[r2SCAN+rVV10] Ga2SnSb (No. 122): unscreened intraband plasma energy = 4.26 eV, smallest eigenvalue of the unscreened plasma frequency tensor = 4.09 eV, lowest-energy plasmon = 13.93 eV, αs (opaque sample) = 54 %, visible transmittance T_vis at a film thickness of 10 nm = 51 %, width of the energy range where the principal components of Re ε differ in sign = 0.00 eV
[r2SCAN] gamma-CuBe: unscreened intraband plasma energy = 9.73 eV, lowest-energy plasmon = 3.24 eV, width of the transparent window on the high-energy side of the plasmon = 0.00 eV, plasmonic quality factor −ε1/ε2 at 633 nm = 12, αs (opaque sample) = 9 %, visible transmittance T_vis at a film thickness of 10 nm = 58 %
[r2SCAN] ZrTiMn (No. 74): unscreened intraband plasma energy = 2.41 eV, smallest eigenvalue of the unscreened plasma frequency tensor = 2.11 eV, lowest-energy plasmon = 8.59 eV, αs (opaque sample) = 42 %, visible transmittance T_vis at a film thickness of 10 nm = 21 %, width of the energy range where the principal components of Re ε differ in sign = 0.00 eV
[r2SCAN] La4Pt2O (No. 139): unscreened intraband plasma energy = 2.84 eV, smallest eigenvalue of the unscreened plasma frequency tensor = 1.49 eV, lowest-energy plasmon = 8.06 eV, αs (opaque sample) = 49 %, visible transmittance T_vis at a film thickness of 10 nm = 38 %, width of the energy range where the principal components of Re ε differ in sign = 0.00 eV
[r2SCAN+rVV10] Y6GaTe3S2 (C2/m): unscreened intraband plasma energy = 3.62 eV, smallest eigenvalue of the unscreened plasma frequency tensor = 2.51 eV, lowest-energy plasmon = 16.28 eV, αs (opaque sample) = 59 %, visible transmittance T_vis at a film thickness of 10 nm = 50 %, width of the energy range where the principal components of Re ε differ in sign = 0.26 eV
[r2SCAN] BaIrP (No. 64): unscreened intraband plasma energy = 1.82 eV, smallest eigenvalue of the unscreened plasma frequency tensor = 1.31 eV, lowest-energy plasmon = 12.11 eV, αs (opaque sample) = 62 %, visible transmittance T_vis at a film thickness of 10 nm = 35 %, width of the energy range where the principal components of Re ε differ in sign = 0.00 eV
[r2SCAN] Zr5Si2Bi (No. 140): unscreened intraband plasma energy = 2.41 eV, smallest eigenvalue of the unscreened plasma frequency tensor = 2.30 eV, lowest-energy plasmon = 17.08 eV, αs (opaque sample) = 49 %, visible transmittance T_vis at a film thickness of 10 nm = 29 %, width of the energy range where the principal components of Re ε differ in sign = 0.00 eV
[r2SCAN] IrCuZnGa (No. 216): unscreened intraband plasma energy = 7.57 eV, lowest-energy plasmon = 14.64 eV, plasmonic quality factor −ε1/ε2 at 633 nm = 0.85, αs (opaque sample) = 30 %, visible transmittance T_vis at a film thickness of 10 nm = 42 %, average interband dielectric loss factor ε″ over the 800–2500 nm band = 25
[r2SCAN] LaNi5Cu7 (No. 44): unscreened intraband plasma energy = 3.50 eV, smallest eigenvalue of the unscreened plasma frequency tensor = 3.20 eV, lowest-energy plasmon = 9.45 eV, plasmonic quality factor −ε1/ε2 at 633 nm = 0.21, αs (opaque sample) = 38 %, visible transmittance T_vis at a film thickness of 10 nm = 24 %
[r2SCAN] YPd4Ga2Al (R-3m): unscreened intraband plasma energy = 5.84 eV, smallest eigenvalue of the unscreened plasma frequency tensor = 4.88 eV, lowest-energy plasmon = 13.02 eV, plasmonic quality factor −ε1/ε2 at 633 nm = 1.4, αs (opaque sample) = 29 %, visible transmittance T_vis at a film thickness of 10 nm = 46 %
[r2SCAN] Mg2In9Bi (No. 123): unscreened intraband plasma energy = 6.94 eV, smallest eigenvalue of the unscreened plasma frequency tensor = 6.21 eV, lowest-energy plasmon = 11.28 eV, plasmonic quality factor −ε1/ε2 at 633 nm = 2.0, αs (opaque sample) = 12 %, visible transmittance T_vis at a film thickness of 10 nm = 13 %
[r2SCAN] Y3AuGa3 (No. 12): unscreened intraband plasma energy = 2.43 eV, smallest eigenvalue of the unscreened plasma frequency tensor = 1.83 eV, lowest-energy plasmon = 13.43 eV, plasmonic quality factor −ε1/ε2 at 633 nm = 0.03, αs (opaque sample) = 47 %, visible transmittance T_vis at a film thickness of 10 nm = 34 %
[r2SCAN] Ag3Zn (No. 12): unscreened intraband plasma energy = 8.59 eV, smallest eigenvalue of the unscreened plasma frequency tensor = 8.52 eV, plasmonic quality factor −ε1/ε2 at 633 nm = 5.2, αs (opaque sample) = 13 %, visible transmittance T_vis at a film thickness of 10 nm = 50 %, width of the energy range where the principal components of Re ε differ in sign = 0.00 eV
[r2SCAN] Ba3Pd4In4 (No. 217): unscreened intraband plasma energy = 2.78 eV, lowest-energy plasmon = 9.30 eV, plasmonic quality factor −ε1/ε2 at 633 nm = 0.23, αs (opaque sample) = 41 %, visible transmittance T_vis at a film thickness of 10 nm = 37 %, average interband dielectric loss factor ε″ over the 800–2500 nm band = 37
[r2SCAN] Ni4ZnAl5 (No. 123): unscreened intraband plasma energy = 5.87 eV, smallest eigenvalue of the unscreened plasma frequency tensor = 5.39 eV, lowest-energy plasmon = 17.67 eV, plasmonic quality factor −ε1/ε2 at 633 nm = 0.69, αs (opaque sample) = 34 %, visible transmittance T_vis at a film thickness of 10 nm = 30 %
[r2SCAN] YNi4Sn (Cmmm): unscreened intraband plasma energy = 4.39 eV, smallest eigenvalue of the unscreened plasma frequency tensor = 4.05 eV, lowest-energy plasmon = 14.76 eV, plasmonic quality factor −ε1/ε2 at 633 nm = 0.55, αs (opaque sample) = 35 %, visible transmittance T_vis at a film thickness of 10 nm = 30 %